Computed values

Calculations on Ba incorporated on the K sublattice in Pd$_{2}$KO$_{3}$ (space group R$\bar{3}$m) (1/8 substitution) with r²SCAN yield a ΔE$_{sub}$ of -1.82 eV.

Calculations on Ge$_{2}$Bi$_{2}$Te$_{5}$ (space group Cm) with PET-OMat-S (machine-learned potential) yield a cell volume per atom of 34.2 A^3/atom.

With PBE, we obtain for Cu incorporated on the Zn sublattice in Zn$_{2}$CaSb$_{2}$ (space group P$\bar{3}$m1) (1/12 substitution) a ΔE$_{sub}$ of 0.39 eV.

With rVV10, we obtain for a 2D slab of Pb$_{3}$SnO$_{4}$ (space group I4mm) (3-layer stack) a calculated electronic band gap of 0.90 eV.

Calculations on the (010) surface of NaLiAl2Se4 (space group C2221) (9.6 Å film) with PET-OMAD-S (machine-learned potential) yield a surface formation energy of 0.93 J m⁻².

Calculations on P incorporated on the S sublattice in a sheet of TiHfS$_{2}$Se$_{2}$ (1/12 substitution) with r²SCAN yield an electron work function of 6.21 eV.

Calculations on Ba2TiSnO6 (space group P4mm) with PBE yield a ρ of 6.330 g/cm^3, an average nearest-neighbor distance ⟨d$_{NN}$⟩ of 2.158 Å, an average distance from Ti to its 3 nearest neighbors of 1.935 Å and an average distance from Sn to its 3 nearest neighbors of 2.100 Å.

With PBE, we obtain for the (001) surface of beta-molybdenum digermanide (film thickness 12.3 Å) an electron work function of 4.52 eV.